DFT results

- Rh3LuB2 (space group P6/mmm, no. 191), r2SCAN lattice parameters and atomic positions: LAK (ρ₀λ)_a, constant mean free path 31.4 ×10⁻¹⁶ Ω m², resistivity–mean free path product for transport along c, constant-λ approximation 5.72 ×10⁻¹⁶ Ω m², ρ0λ from the directionally averaged conductivity in the constant-mean-free-path approximation 12.6 ×10⁻¹⁶ Ω m²
- interfacial Co at coincident Mo(001)/TiN(001), substituting on the most open Mo site, one solute atom per 0.79 nm², matched at 8:9 surface cells, rotated by 45°, TiN strained by -0.7% and -0.7%: DFT-r2SCAN (remark: not checked against measurements; an idealized interface, with no sites tried inside the TiN) dopant or impurity segregation energy, bulk Mo substitutional site as zero (negative if trapped) 0.27 eV